Computed values

Compound	System	Functional	Remark	Activation barrier (from the adsorbed state) [eV]	Transition-state energy (relative to the separated reactants) [eV]	Reverse barrier [eV]
hydroxylated α-cristobalite SiO2(101) (4.9 OH/nm², single silanols)	etch step (*O)2TiF2 + H2O(g) → (*O)TiF2(OH) + *OH (H2O breaking the Ti-O back bond; once the site has reacted with 1 HF; Ti in place of the reacting Si atom; the site also has a dative bond to *OH), 1.63 nm² cell	rev-vdW-DF2//r²SCAN+rVV10	r2SCAN+rVV10 missed its lab check on barriers	0.91	0.29	0.23